First-principles data

Zn$_{4}$Te$_{3}$Se (Pm$\bar{3}$m); PBE; volume per atom 23 A^3/atom
Ga$_{3}$Al$_{2}$Sb$_{4}$As (R3m); PBE; calculated band gap 0.0 eV
InGaSeTe (R3m); LDA; electron effective mass 0.06 m0
Mn$_{3}$IrN (P$\bar{4}$m2), uniaxial [100] strain of -2.4%; PBE; electronic DOS in a window of about ±0.4 eV centered on the Fermi energy 0.655 states/eV per atom; maximum local spin moment 2.700 Bohr magnetons; strain energy E$_{s}$ 6.975 meV per atom; uniaxial normal stress (compression negative) -7.991 GPa